First-principles data

r2SCAN meta-GGA gives Sc4SiPSe2 (P2/m, No. 10) a C46 of 15.7 GPa.